Co₂ThGe₂ (I4/mmm, #139) / DFT-r2SCAN / net moment 0.4 μB/atom
Ir₄AcLu₃ (P4/mmm, #123) / DFT-r2SCAN / net moment 0.0 μB/atom